First-principles data

TM gives the (100) surface plane of monoclinic Pd2AgSn8 [C2/m, #12] (8.2 Å film) (remark: doubtful: it includes the strain energy of another functional's geometry) a surface energy of 0.79 J/m².